DFT results

## orthorhombic Ga2SiO5 (space group Pnnm, No. 58)
DFT-HSE06 results
magnetic moment: 0.0 μB/atom

## tetragonal HgBeSe2 (space group I-42d, No. 122)
r²SCAN+rVV10 results
magnetic moment: 0.0 μB/atom

## CrTi2O5 (space group P-1)
Boltzmann equation in r²SCAN+U results
remark: without scattering by spins
ratio of κ_ph along the most conductive direction to that along the least conductive (300 K, Boltzmann equation, r²SCAN+U): 1.22
lowest directional κ_L at 300 K (r2SCAN+U, phonon BTE): 12.79 W m⁻¹ K⁻¹
mean phonon thermal conductivity κ_ph at 300 K calculated using r2SCAN with a Hubbard U correction: 14.16 W m⁻¹ K⁻¹

## rhombohedral Pd3Se8 (space group R-3, No. 148)
DFT-r2SCAN results
avg. imaginary dielectric constant from band-to-band transitions (800–2500 nm): 21.0
spectrally averaged (700–1350 nm) volume-normalised absorption of a small nanosphere in water: 9.1 μm² per μm³
spectrally averaged (400–700 nm) volume-normalised absorption of a small nanosphere in water: 18.5 μm² per μm³

## rhombohedral Pd3Se2 (space group R32, No. 155)
DFT-r2SCAN results
volumetric mass density: 8.38 g/cm3
energy relative to the most stable decomposition products: 16 meV per atom
cohesive energy (E_coh): 3.78 eV atom⁻¹
Fermi-level density of states: 0.37 per eV per atom

## monoclinic Zr2NiAs (space group P21/m, No. 11)
anisotropic Eliashberg theory in r²SCAN results
anisotropic Eliashberg Tc with the r2SCAN functional (incl. SOC correction, if any): 0.1 K

## tetragonal AgMg2AlSe4 (space group I-42m, No. 121)
r²SCAN+rVV10 results
LTC in the direction of easiest heat flow at 300 K from the phonon Boltzmann equation at the r2SCAN level: 2.66 W m⁻¹ K⁻¹

## Mg4GeSi (space group R-3m)
an optimally tuned hybrid (PBE-based) results
tuned SR EXX fraction: 21.0 %
second central moment of the Wannier function used in the tuning procedure: 4.52 Å²

## cubic zinc telluride
HSE06 with spin-orbit coupling where it matters, at 300 K results
electron density-of-states effective mass (HSE06): 0.12 m0

## orthorhombic Mo2RuB2 (space group Pnnm, No. 58)
DFT-r2SCAN results
volumetric mass density: 9.49 g/cm3
energy relative to the most stable decomposition products: 15 meV per atom
cohesive energy (E_coh): 6.39 eV atom⁻¹
Fermi-level density of states: 0.64 per eV per atom

## 3R delafossite YCuO2
DFT-r2SCAN results
calculated min. direct gap: 2.95 eV

## cubic AgAu7 (space group Fm-3m, No. 225), spin-orbit: if heavy
Eliashberg theory (on r²SCAN's linear response, with PBEsol's spin-orbit correction) results
isotropic Eliashberg T_c (r2SCAN, SOC-corrected where applicable): 0.0 K
anisotropic Eliashberg Tc with the r2SCAN functional (incl. SOC correction, if any): 0.0 K
λ_ep: 0.23
ω_ln: 8.6 meV
r2SCAN electronic specific heat coefficient γ, including any spin-orbit correction: 6.48 mJ/(mol K²)
electron–phonon coupling constant times mean square phonon energy (r2SCAN, including any spin–orbit correction): 23 meV²

## orthorhombic Y2Ni2Ga(112) surface (space group Immm, No. 71), NM calculation
DFT-r2SCAN results
γ_surf: 1.3 J/m^2

## trigonal MgZn2Sb2 (space group P-3m1, No. 164)
DFT-r2SCAN results
volumetric mass density: 5.65 g/cm3
energy relative to the most stable decomposition products: 20 meV per atom
cohesive energy (E_coh): 2.14 eV atom⁻¹
Fermi-level density of states: 0.114 per eV per atom

## monoclinic MnPt2Se6 (space group C2/m, No. 12)
DFT-r2SCAN results
average volume per atom: 24 Å^3/atom

## trigonal Bi4MgTe7 (space group P-3m1, No. 164)
r²SCAN with the gap of HSE06, with independent particles results
largest principal refractive index in the long-wavelength limit: 4.28
Wemple–DiDomenico oscillator energy: 2.6 eV